Calculated properties

Task: estimate the r2SCAN+rVV10 result for K3TaTe4 (I-43m).
Answer: net spin moment 0.00 μB/atom

Q: What does HSE06 hybrid DFT give for AgBi5S8 (C2/m)?
A: The net spin moment is 0.00 μB/atom.

Q: What does r2SCAN+rVV10 give for AlHS (Pnnm)?
A: The net spin moment is 0.00 μB/atom.

Task: estimate the r2SCAN meta-GGA result for magnesium gold tin sulfide (MgAu$_{2}$SnS$_{4}$) (P-42m).
Answer: net spin moment 0.00 μB/atom